Ba2SrIrO6 (C2/m) by r2SCAN meta-GGA (remark: doubtful: two programs disagree under PBEsol) -> energy of mixing from Ba3IrO6 and Sr3IrO6 in the C2/m structure -64.97 meV/atom